{"formula": "Rb4Pt3S5", "sg": "Fmmm", "case": "temperature: 600", "xc": "Boltzmann equation in r2SCAN", "average κL at 600 K (BTE, r2SCAN) [W/m-K]": 0.62, "r2SCAN BTE phonon thermal conductivity κph in the direction of poorest heat conduction at 600 K [W/m-K]": 0.33, "κL anisotropy (max/min) at 600 K from the r²SCAN phonon BTE": 3.06, "mean relative phonon linewidth at 600 K (BTE, r2SCAN) [%]": 6.83, "r2SCAN BTE coherent share of κ_lat at 600 K [%]": 40.63}
{"formula": "orthorhombic Sr2Ge", "sg": "Pnma", "xc": "Boltzmann equation in r2SCAN", "average κL at 600 K (BTE, r2SCAN) [W/m-K]": 0.71, "r2SCAN BTE phonon thermal conductivity κph in the direction of poorest heat conduction at 600 K [W/m-K]": 0.69, "κL anisotropy (max/min) at 600 K from the r²SCAN phonon BTE": 1.09, "mean relative phonon linewidth at 600 K (BTE, r2SCAN) [%]": 5.70, "r2SCAN BTE coherent share of κ_lat at 600 K [%]": 34.00}